Computed values

La<sub>2</sub>NiPd (space group P2<sub>1</sub>/m, monoclinic) / r2SCAN / spectral width of the hyperbolic regime: 0.00 eV / average interband dielectric loss factor ε″ over the 800–2500 nm band: 22
TaPd<sub>7</sub> (space group I4/mmm, tetragonal) / r2SCAN / spectral width of the hyperbolic regime: 0.00 eV / average interband dielectric loss factor ε″ over the 800–2500 nm band: 49
NiPtTe<sub>3</sub> (space group R-3m, rhombohedral) / r2SCAN+rVV10 / spectral width of the hyperbolic regime: 0.00 eV / average interband dielectric loss factor ε″ over the 800–2500 nm band: 43
La<sub>2</sub>AsTe (space group R-3m, rhombohedral) / r2SCAN+rVV10 / spectral width of the hyperbolic regime: 0.00 eV / average interband dielectric loss factor ε″ over the 800–2500 nm band: 4.6